Simulation summary

β-ZrF4 (100) surface, ligand transfer F* + BCl3 → Cl* + BFCl2, which hands Cl to a top Zr atom (originally bonded to 6 F; already with 2 Cl in place of as many F), 1.54 nm² surface cell; rev-vdW-DF2//r2SCAN+rVV10 (remark: r2SCAN+rVV10 missed its lab check on barriers; includes a rearrangement after desorption); effective barrier including desorption, defined as the largest rise from any state to a later state 0.84 eV
monoclinic HfO2 [#14], nitrogen in an interstitial position (N(i)); r2SCAN (remark: the guest may have taken a host atom's site); Q_Bader(N), q = -3 -1.74 e
gas-phase reaction MoO2Cl2 + H2O → MoO2Cl(OH) + HCl; CCSD(T)//PBE0-D3(BJ) (remark: not checked against measurements); molar enthalpy of reaction, Δ_rH_m, at 298 K 26.0 kJ/mol
vacancy-compensated Gd-doped Pca2₁ HfO2, Gd on 6.25% of cation sites and vacancies on 1.56% of O sites, (111) film, +1% epitaxial strain, one Hf30Gd2O63 SQS supercell; r2SCAN+rVV10; cell volume divided by the number of cation sites 33.95 Å^3; mean polar shift of the anions from ideal fluorite positions 0.265 Å; average biaxial film stress σf (compressive negative) 3.7 GPa